DFT results

formula  system  functional  remark  result
α-cristobalite SiO$_{2}$(101) surface with 4.9 single silanols/nm²  etch step (*CH2)SiF(CH3)2 + H2O(g) → *CH3 + SiF(CH3)2(OH)(g) (H2O breaking the last Si-C back bond), periodic slab with a lateral area of 1.63 nm²  r2SCAN+rVV10  -  ΔZPE‡ (relative to the adsorbed state) -0.13 eV; ΔZPE (separated reactants → TS) -0.02 eV; ΔZPE for reactant adsorption 0.11 eV; zero-point contribution to ΔE$_{rxn}$ from separated reactants to separated products 0.04 eV
unpassivated Ge(100) p(2×2) surface with buckled dimers  reaction WF6 → WF5* + F* (dissociative adsorption), 1.28 nm² slab cell  r2SCAN+rVV10  the saddle covers only part of the step  ΔZPE‡ (transition state minus adsorbed state) 0.00 eV; ZPE(TS) − ZPE(separated reactants) 0.02 eV